First-principles data

hexagonal AlS (P6_3/mmc, #194) (temperature: 300, carriers: holes, doping: 19) was studied in DFT-r2SCAN, where its share of polar phonons in the pure crystal's scattering of holes at 300 K equals 48 %, its rate at which polar phonons scatter holes in the pure crystal at 300 K equals 28.5 per ps, its holes' deformation potential equals 4.1 eV and its electronic permittivity, as AMSET was given it equals 5.4.
monoclinic W3Se5S (C2/m, #12) (temperature: 300, bands: hse06, carriers: holes, doping: 19) was studied in AMSET without the carriers' screening of phonons (r2SCAN's bands fitted to HSE06's, with spin-orbit coupling), where its share of polar phonons in the pure crystal's scattering of holes at 300 K equals 34 %, its rate at which polar phonons scatter holes in the pure crystal at 300 K equals 1.2 per ps and its Seebeck coefficient with 10¹⁹ holes per cm³ at 300 K by AMSET equals 304 μV/K.
Within AMSET without the carriers' screening of phonons (r2SCAN's bands fitted to HSE06's, with spin-orbit coupling), monoclinic CaSc2Te4 (P2/m, #10) is found to have a share of polar phonons in the pure crystal's scattering of holes at 300 K of 98 %, a ratio of the best axis's peak power factor with holes at 300 K by AMSET to the worst axis's at that doping of 4.8, a peak power factor with holes at 300 K by AMSET along the best axis of 4.7 μW/(cm K²), a conductivity with 10¹⁹ holes per cm³ at 300 K by AMSET of 139 S/cm and a mobility with 10¹⁹ holes per cm³ at 300 K by AMSET of 87 cm²/(V s).
rhombohedral CdGaSbS (R3m, #160) was studied in AMSET without the carriers' screening of phonons (r2SCAN's bands fitted to HSE06's, with spin-orbit coupling), where its share of polar phonons in the pure crystal's scattering of holes at 300 K equals 93 %, its ratio of the best axis's peak power factor with holes at 300 K by AMSET to the worst axis's at that doping equals 19.7, its peak power factor with holes at 300 K by AMSET along the best axis equals 10.4 μW/(cm K²), its conductivity with 10¹⁹ holes per cm³ at 300 K by AMSET equals 304 S/cm and its mobility with 10¹⁹ holes per cm³ at 300 K by AMSET equals 189 cm²/(V s).
Within AMSET without the carriers' screening of phonons (r2SCAN's bands fitted to HSE06's, with spin-orbit coupling), orthorhombic K2TiO3 (Cmcm, #63) is found to have a share of polar phonons in the pure crystal's scattering of holes at 300 K of 94 %, a ratio of the best axis's peak power factor with holes at 300 K by AMSET to the worst axis's at that doping of 26.4, a peak power factor with holes at 300 K by AMSET along the best axis of 3.5 μW/(cm K²), a conductivity with 10¹⁹ holes per cm³ at 300 K by AMSET of 3 S/cm and a mobility with 10¹⁹ holes per cm³ at 300 K by AMSET of 2 cm²/(V s).
MgGeP2 (I-42d) was studied in AMSET without the carriers' screening of phonons (r2SCAN's bands fitted to HSE06's, with spin-orbit coupling), where its share of polar phonons in the pure crystal's scattering of holes at 300 K equals 91 %, its ratio of the best axis's peak power factor with holes at 300 K by AMSET to the worst axis's at that doping equals 1.2, its peak power factor with holes at 300 K by AMSET along the best axis equals 10.6 μW/(cm K²), its conductivity with 10¹⁹ holes per cm³ at 300 K by AMSET equals 142 S/cm and its mobility with 10¹⁹ holes per cm³ at 300 K by AMSET equals 89 cm²/(V s).
monoclinic HgZn2Te3 (Cc, #9) was studied in AMSET without the carriers' screening of phonons (r2SCAN's bands fitted to HSE06's, with spin-orbit coupling), where its share of polar phonons in the pure crystal's scattering of holes at 300 K equals 96 %, its ratio of the best axis's peak power factor with holes at 300 K by AMSET to the worst axis's at that doping equals 1.0, its peak power factor with holes at 300 K by AMSET along the best axis equals 8.2 μW/(cm K²), its conductivity with 10¹⁹ holes per cm³ at 300 K by AMSET equals 84 S/cm and its mobility with 10¹⁹ holes per cm³ at 300 K by AMSET equals 52 cm²/(V s).